Relaxed structures from a DFT study of Au on Al's site in Ga3AlP4 (P-43m)

They can include metastable forms and reference structures, such as a clean host or a free molecule. Learned potentials proposed many of the starting structures, and made any amorphous part.

A periodic cell (Al5AuGa18P24, charge +1, net moment 3 μB), relaxed in DD-RSH-CAM:
48
Lattice="-5.4595 -5.4595 5.4595 -5.4595 5.4595 5.4595 -5.4595 0 -10.9189" pbc="T T T"
P -9.56 -1.358 -6.816
P -6.816 1.364 -6.82
Ga -8.168 -2.706 -5.482
Al -5.458 0.001 -5.455
Ga -8.178 2.723 -5.434
P -9.511 -4.051 -4.051
P -6.82 -1.353 -4.093
P -9.556 1.357 -4.1
Ga -10.942 -2.706 -2.716
Ga -8.187 0.002 -2.727
Ga -2.752 -0.022 -2.748
Ga -10.883 2.721 -2.715
Ga -5.46 2.727 -2.727
P -6.82 -4.089 -1.36
P -9.552 -1.357 -1.358
P -4.112 -1.359 -1.362
P -12.282 1.362 -1.361
P -6.82 1.363 -1.363
P -9.554 4.107 -1.354
Ga -8.189 -2.729 -0.002
Al -10.914 0.005 0.001
Al -5.466 0.005 -0.003
Au -0.004 0.003 0.005
Ga -8.19 2.724 -0.003
P -9.561 -4.089 1.356
P -12.267 -1.359 1.358
P -6.826 -1.357 1.356
P -1.411 -1.411 1.411
P -9.557 1.364 1.361
P -4.098 1.364 1.361
P -6.827 4.106 1.352
Ga -5.436 -2.706 2.711
Ga -13.626 -0.024 2.743
Ga -8.193 0.001 2.724
Ga -2.743 0.023 2.743
Ga -10.921 2.727 2.723
Ga -5.497 2.722 2.713
P -6.866 -4.051 4.048
P -9.561 -1.354 4.09
P -6.824 1.357 4.098
Ga -8.203 2.721 5.43
Ga -8.209 -2.708 5.476
Al -10.924 0 5.452
Al -5.461 0.006 5.459
P -6.822 -1.356 6.816
P -9.566 1.362 6.819
Ga -8.177 0.026 8.173
P -9.517 -1.402 9.512

A periodic cell (Al5AuGa18P24, charge +1, net moment 3 μB), relaxed in HSE06:
48
Lattice="-5.4595 -5.4595 5.4595 -5.4595 5.4595 5.4595 -5.4595 0 -10.9189" pbc="T T T"
P -9.56 -1.359 -6.816
P -6.82 1.369 -6.821
Ga -8.169 -2.706 -5.48
Al -5.46 0.005 -5.451
Ga -8.18 2.728 -5.432
P -9.518 -4.051 -4.056
P -6.822 -1.358 -4.088
P -9.556 1.365 -4.098
Ga -10.944 -2.708 -2.717
Ga -8.187 0.006 -2.731
Ga -2.747 -0.021 -2.741
Ga -10.886 2.723 -2.718
Ga -5.459 2.726 -2.726
P -6.83 -4.087 -1.365
P -9.552 -1.356 -1.363
P -4.107 -1.361 -1.359
P -12.285 1.371 -1.362
P -6.823 1.365 -1.367
P -9.554 4.103 -1.354
Ga -8.192 -2.728 -0.001
Al -10.916 0.009 0.006
Al -5.468 0.009 0.002
Au -0.012 -0.001 0.012
Ga -8.189 2.721 -0.001
P -9.553 -4.089 1.363
P -12.27 -1.36 1.367
P -6.829 -1.363 1.361
P -1.407 -1.4 1.408
P -9.555 1.367 1.369
P -4.098 1.37 1.368
P -6.833 4.105 1.355
Ga -5.437 -2.708 2.714
Ga -13.633 -0.023 2.741
Ga -8.188 0.003 2.725
Ga -2.745 0.027 2.746
Ga -10.921 2.727 2.727
Ga -5.497 2.73 2.718
P -6.862 -4.051 4.057
P -9.558 -1.353 4.09
P -6.826 1.363 4.097
P -4.063 4.061 4.062
Ga -8.199 2.722 5.434
Ga -8.21 -2.709 5.479
Al -10.928 0.006 5.454
Al -5.467 0.008 5.466
P -6.83 -1.36 6.823
P -9.563 1.367 6.823
Ga -8.181 0.027 8.179

A periodic cell (Al5AuGa18P24, charge -1, net moment 1 μB), relaxed in HSE06:
48
Lattice="-5.4595 -5.4595 5.4595 -5.4595 5.4595 5.4595 -5.4595 0 -10.9189" pbc="T T T"
Ga -8.155 -0.034 -8.191
P -6.822 1.35 -6.804
Ga -8.232 2.719 -5.486
Ga -8.248 -2.74 -5.434
Al -5.465 -0.007 -5.444
P -6.835 -1.37 -4.08
P -9.578 1.358 -4.082
P -4.1 1.367 -4.088
P -9.626 -4.048 -4.042
P -12.257 4.039 -4.021
Ga -10.944 -2.693 -2.691
Ga -5.453 -2.719 -2.715
Ga -8.199 0.007 -2.727
Ga -2.676 0.025 -2.72
Ga -10.968 2.669 -2.672
P -6.848 -4.086 -1.371
P -4.059 -1.364 -1.373
P -6.817 1.367 -1.372
P -9.572 -1.328 -1.328
P -12.347 1.315 -1.312
P -9.58 4.073 -1.346
Ga -8.2 -2.719 0.004
Al -10.958 -0.001 0.038
Al -5.435 0.002 -0.036
Ga -8.189 2.73 0.002
P -6.827 -1.325 1.325
P -4.044 1.324 1.317
P -12.333 -1.364 1.368
P -9.573 1.369 1.366
P -6.804 4.085 1.354
Ga -10.938 -2.712 2.721
Ga -5.463 -2.689 2.689
Ga -13.715 0.013 2.726
Ga -8.196 0.009 2.727
Ga -5.418 2.674 2.679
P -6.784 -4.02 4.049
P -4.114 4.025 4.036
P -4.103 -1.357 4.092
P -9.57 -1.347 4.085
P -6.813 1.36 4.083
Ga -8.16 -2.724 5.423
Al -10.93 0.017 5.448
Au -5.471 5.429 5.444
Al -5.464 -0.011 5.458
Ga -8.149 2.733 5.483
P -6.832 -1.352 6.82
P -9.564 1.364 6.813
Ga -8.238 -0.038 8.193

A periodic cell (Al5AuGa18P24, charge -1, net moment 1 μB), relaxed in DD-RSH-CAM:
48
Lattice="-5.4595 -5.4595 5.4595 -5.4595 5.4595 5.4595 -5.4595 0 -10.9189" pbc="T T T"
Ga -8.159 -0.034 -8.187
P -6.817 1.344 -6.799
Ga -8.23 2.719 -5.488
Ga -8.244 -2.736 -5.435
Al -5.463 -0.009 -5.444
P -6.83 -1.365 -4.081
P -9.58 1.359 -4.086
P -4.103 1.361 -4.091
P -9.624 -4.04 -4.041
P -12.263 4.037 -4.016
Ga -10.947 -2.689 -2.687
Ga -5.45 -2.718 -2.714
Ga -8.2 0.007 -2.728
Ga -2.672 0.025 -2.721
Ga -10.969 2.668 -2.669
P -6.843 -4.09 -1.369
P -4.06 -1.36 -1.371
P -6.817 1.365 -1.372
P -9.573 -1.324 -1.321
P -12.345 1.311 -1.309
P -9.581 4.074 -1.343
Ga -8.199 -2.722 0.004
Al -10.96 -0.002 0.039
Al -5.436 0.003 -0.04
Ga -8.189 2.729 0.004
P -6.826 -1.319 1.319
P -4.047 1.319 1.311
P -6.8 4.086 1.35
P -12.329 -1.363 1.367
P -9.579 1.364 1.364
Ga -10.937 -2.714 2.721
Ga -5.463 -2.685 2.684
Ga -13.715 0.012 2.725
Ga -8.196 0.01 2.729
Ga -5.415 2.672 2.677
P -6.787 -4.013 4.048
P -4.111 4.026 4.034
P -4.11 -1.354 4.098
P -9.576 -1.341 4.089
P -6.81 1.358 4.086
Ga -8.163 -2.721 5.424
Au -5.473 5.431 5.447
Al -10.931 0.019 5.451
Al -5.462 -0.007 5.456
Ga -8.15 2.733 5.483
P -6.825 -1.347 6.813
P -9.565 1.36 6.812
Ga -8.234 -0.041 8.191
